According to ωB97M-V/SMD//B3LYP-D4 with 12 explicit outer waters plus a DLPNO-CCSD(T) correction found without them, [ZrCl(OH)(H2O)6]²⁺ = [ZrCl(OH)2(H2O)3]⁺ + 2 H2O + H⁺ (aqueous) (remark: the same calculation in ωB97M-V/SMD missed its lab check; the method's mean absolute error on like measurements is 1.9 log units) has a pKa at 25 °C of 0.4. According to LC-ωPBE-D3(BJ)/SMD//B3LYP-D4, Ta-O bond breaking by H2O in the water-solvated TaO(OH)2-OTaO(OH)2 cluster model of Ta2O5 (hydrolytic cleavage in neat water with 3 additional explicit waters) (remark: this method missed its lab check; the change with temperature is unreliable; the metal has fewer neighbors than in many solids, so may react far more easily than its film; the metal may hold too few waters; ωB97M-V's barriers on metals are below measured ones; forms with a further bridge, which can be much lower, were left out) has a log10 of the Eyring rate per bond in s⁻¹ (80 °C, in pure water) of 3.5 and a log10 of the Eyring rate per bond in s⁻¹ (160 °C, in pure water) of 5.3. According to HISS, O-deficient site (V_O) with added N close to the a-HfO2/a-In3GaZn2O8 interface (0.0 angstroms inside the HfO2 (amorphous) from interface 2) (remark: one site in one model; shallow levels aren't counted; includes a wider rearrangement of the stack) has a stable charge with the Fermi level at the VBM of amorphous In3GaZn2O8 of 4 e and a stable charge with the Fermi level at the CBM of amorphous In3GaZn2O8 of -1 e. At the DD-PBE0 level, interstitial O in amorphous Ga-Zn-O with an Ga/Zn atomic ratio of 1/2 (peroxide-type site, coordination in charge state 0: O_a (Ga 1.89 Å, Zn 1.98 Å), O_b (Zn 1.96 Å, Zn 1.98 Å)) (remark: a learned potential made the glass; not checked against measurements, and a related check on crystals missed; a single hole may be bound too weakly; one site in one model) shows a transition level below conduction band (0/-1) of 1.65 eV, a transition level below conduction band (-1/-2) of 1.99 eV, a transition level above valence band (0/-1) of 2.49 eV and a transition level above valence band (-1/-2) of 2.15 eV.